Task: estimate the r²SCAN+rVV10 result for an ultrathin sheet of GeSb2Te4 [R3m] (layer number N = 1) (remark: doubtful).
Answer: ionization energy 5.22 eV

Task: estimate the HSE06 result for the (010) facet of SrCaO4 [C2/m] (9.5 Å slab).
Answer: ionization energy 4.58 eV

Task: estimate the TASK result for the (100) facet of TlSbF6 [C2/m] (15.3 Å slab).
Answer: ionization energy 9.14 eV

Q: What does vdW-DF2 give for a sheet of TaWReS6 [Cm] (2 layers)?
A: The ionization energy is 5.72 eV.

Task: estimate the r²SCAN+D3(BJ) result for an ultrathin sheet of MoSTe [Pmmn] (layer number N = 1).
Answer: ionization energy 5.32 eV

Task: estimate the HSEsol result for an ultrathin sheet of NiO2 [P6_3mc] (2-layer).
Answer: ionization energy 9.72 eV

Task: estimate the r²SCAN+D3(BJ) result for an ultrathin sheet of USb2O6 [C2/m] (layer number N = 1).
Answer: ionization energy 6.62 eV

Q: What does LDA give for a sheet of InPbClI2 [Cmcm] (1 layer)?
A: The ionization energy is 5.67 eV.

Q: What does PBEsol give for neutral V_Zr (site 2 of 2) in a sheet of HfZr2S3Se3 (27 atoms/cell) (remark: doubtful)?
A: The ionization energy is 6.18 eV.

Q: What does PBEsol give for the (100) facet of SrZnBiSb [I4/mmm] (4.5 Å slab)?
A: The ionization energy is 4.32 eV.

Q: What does r²SCAN give for the (001) facet of RbO4I [I4_1/a] (12.9 Å slab)?
A: The ionization energy is 8.03 eV.

Task: estimate the r²SCAN result for the (110) facet of YScN2 [I4_1/amd] (13.3 Å slab).
Answer: ionization energy 3.19 eV

Q: What does r²SCAN+rVV10 give for the (110) facet of Zn2OS [I-42d] (3.5 Å slab)?
A: The ionization energy is 6.43 eV.

Q: What does r²SCAN give for an ultrathin sheet of In6TeS2Se3 [Cm] (layer number N = 1) (remark: doubtful)?
A: The ionization energy is 6.01 eV.

Task: estimate the LDA result for the (001) surface of BeP2 [P41212] (12.7 Å film).
Answer: ionization energy 5.59 eV

Task: estimate the PBEsol result for the (100) facet of Ba2CdB2O6 [C2/m] (4.2 Å slab).
Answer: ionization energy 3.85 eV

Q: What does r²SCAN+D3(BJ) give for the (010) facet of Cs2CaClI3 [Immm] (12.1 Å slab)?
A: The ionization energy is 5.84 eV.

Task: estimate the HSE06 result for the (010) facet of BaSr4O5 [C2/m] (3.7 Å slab).
Answer: ionization energy 3.96 eV

Task: estimate the HSE06 result for the (110) facet of MgHN [Ama2] (8.8 Å slab).
Answer: ionization energy 5.29 eV

Task: estimate the AM05 result for the (100) facet of BaAgSF [P4/nmm] (4.2 Å slab).
Answer: ionization energy 4.15 eV

Q: What does PBEsol give for the (010) facet of Sc3AsTe3 [P2_1/m] (3.9 Å slab)?
A: The ionization energy is 5.19 eV.

Task: estimate the HSE06 result for the (010) surface of CsAsH [C2/m] (14.1 Å film).
Answer: ionization energy 2.82 eV

Q: What does HSE06 give for the (010) facet of InGa4AlSb6 [Cm] (13.1 Å slab)?
A: The ionization energy is 5.07 eV.

Q: What does PBEsol give for the (10-10) surface of Cd5ZnSe6 [P31m] (6.4 Å film)?
A: The ionization energy is 5.78 eV.

Q: What does MGGAC give for an ultrathin sheet of Ga2TeS [C2/m] (2-layer)?
A: The ionization energy is 5.86 eV.

Q: What does HSE06+D3 give for an ultrathin sheet of GaAlSe3 [Cmc2_1] (2-layer)?
A: The ionization energy is 6.67 eV.

Task: estimate the HSE03 result for the (110) facet of Mg2ZnN2 [I4/mmm] (6.6 Å slab).
Answer: ionization energy 4.81 eV

Q: What does r²SCAN+D3(BJ) give for the (11-20) facet of Y2CF2 [P-3m1] (9.1 Å slab)?
A: The ionization energy is 3.00 eV.

Q: What does r²SCAN+SOC give for the (110) facet of Mg2TaN3 [C2/c] (5.0 Å slab)?
A: The ionization energy is 4.60 eV.

Task: estimate the optB88-vdW result for the (100) facet of KCdAs [P4/nmm] (9.0 Å slab).
Answer: ionization energy 3.12 eV

Q: What does LDA give for the (11-20) facet of NaLi4NBr2 [R-3m] (7.6 Å slab)?
A: The ionization energy is 3.77 eV.

Q: What does PBEsol give for a (001)-oriented film of SrS (thickness t ≈ 15 Å)?
A: The ionization energy is 4.58 eV.